{"formula": "P4132 Nb3Al2C(110) on F-43m InP(110)", "xc": "r2SCAN+rVV10", "remark": "this method failed a lab check: work of separation", "work of separation [J/m²]": 2.08}
{"formula": "Ni(100) (Fm-3m) on top of TaC(100) (Fm-3m)", "xc": "r2SCAN+rVV10", "work of separation [J/m²]": 3.49, "shortest distance across [Å]": 1.93, "contact potential [eV]": 1.42}
{"formula": "NbP(103) (I41md) on top of Nb2B3(010) (Cmcm)", "xc": "r2SCAN+rVV10", "work of separation [J/m²]": 4.21, "shortest distance across [Å]": 2.42, "contact potential [eV]": 0.82}
{"formula": "RbI(100) (Fm-3m) on top of HfZrO4(001) (P21) [ferroelectric hafnia (100)]", "xc": "r2SCAN+rVV10", "work of separation [J/m²]": 0.44, "shortest distance across [Å]": 2.99, "interface dipole [eV]": -1.53}
{"formula": "NbPd3(001) (I4/mmm) on top of Na2S5(011) (Pnma)", "xc": "r2SCAN+rVV10", "remark": "this method failed a lab check: work of separation", "work of separation [J/m²]": 3.51}
{"formula": "RuSb2(010) (Pnnm) on top of BaAu2P4(011) (Fddd)", "xc": "r2SCAN+rVV10", "work of separation [J/m²]": 1.39, "shortest distance across [Å]": 2.37, "interface dipole [eV]": 0.18}
{"formula": "Nb3Pt(110) (Pm-3n) on top of PbS(110) (Fm-3m)", "xc": "r2SCAN+rVV10", "remark": "this method failed a lab check: work of separation", "work of separation [J/m²]": 2.75}
{"formula": "P63/mmc Zr(10-10) on P-1 HfZrO4(101) [baddeleyite (-101)]", "xc": "r2SCAN+rVV10", "remark": "this method failed a lab check: work of separation", "work of separation [J/m²]": 2.84}
{"formula": "CdTe(110) (F-43m) on top of CuAlS2(110) (I-42d)", "xc": "r2SCAN+rVV10", "work of separation [J/m²]": 0.29, "shortest distance across [Å]": 2.60, "interface dipole [eV]": -0.42}
{"formula": "LaCuOSe(102) (P4/nmm) on top of ScAlN2(110) (Pmc21) [wurtzite (10-10)]", "xc": "r2SCAN+rVV10", "work of separation [J/m²]": 1.37, "shortest distance across [Å]": 1.80, "interface dipole [eV]": 0.25}
{"formula": "Al(111) (Fm-3m) on top of InTaO4(110) (P2/c)", "xc": "r2SCAN+rVV10", "remark": "this method failed a lab check: work of separation", "work of separation [J/m²]": 1.42}
{"formula": "R-3m KLaTe2(0001) on R-3m Sr3V2O8(0001)", "xc": "r2SCAN+rVV10", "work of separation [J/m²]": 0.72, "shortest distance across [Å]": 2.50, "interface dipole [eV]": -0.48}